We ran GAM on Ti₂TaWAl₈ (space group Pm) and found that its cell volume per atom is 15.3 Å3/atom.
When Pd substituting for Cu in AgCuNiSn (space group Ama2) (1 in 8) is calculated with r2SCAN+SOC, the N(E) within ~0.4 eV of E_F is 0.417 states/eV per atom.
When HfSi2C3 (space group Imm2) is calculated with DFT-PBEsol, the cell volume per atom is 12.0 Å3/atom.
When a neutral V(Al) center (site 8 of 8) in TiMo₂Al₈ (space group Cm) (33-atom cell, μ_i = μ_i(pure element)) is calculated with DFT (r2SCAN), the formation energy is 2.09 eV.
We ran DFT-PBEsol on YAu₄Sn(110) surface (space group P4/mmm) (10.3 Å thin film) and found that its N(E) within ~0.2 eV of E_F is 0.387 states/eV per atom.
We ran DFT (LDA) on a Bi(S) center (site 2 of 2) in 4H-zinc sulfide (space group P6₃mc) (1 out of 16) (remark: doubtful: it includes the strain energy of another functional's geometry) and found that its ΔE_sub is 3.85 eV.
We ran AM05 on a Hg(Ag) center in Mg₄PdAg₂ (space group R3̄m) (1 out of 8) (remark: doubtful: it includes the strain energy of another functional's geometry) and found that its ΔE_sub is -0.28 eV.
When Na substituting for Ca in Ca2FePbO6 (space group P21/c) (1 in 8) is calculated with PBEsol+DMFT (remark: not the ground state), the largest persistent d-electron local moment in the paramagnet is 3.775 μ_B and the largest instantaneous d-electron local moment is 3.910 μ_B.